Within RPBE, orthorhombic ordered Hf0.2Zr0.8N (space group Immm, no. 71) is found to have an E_form of -1.77 eV atom⁻¹.
V substituting for Ti in CaCl2-type TiO2 (space group Pnnm) (under -1.2% of biaxial strain in the (100) plane, 1 in 8) was studied in DFT (PBEsol), where its total spin magnetic moment of the cell equals 1 μ_B and its largest local spin magnetic moment μ_spin equals 0.776 μ_B.
Within WC, a (11-20) slab of rhombohedral ordered MgS0.5Se0.5 (space group R-3m, no. 166) (9.4 Å thin film) (remark: doubtful: it includes the strain energy of another functional's geometry) is found to have a γ_surf of 0.92 J m⁻².
A sheet of monoclinic SnPtS2Se2 (space group Pm, no. 6) (1L) was studied in PBE+D3(BJ), where its cleavage energy Ecl equals 0.46 J m⁻².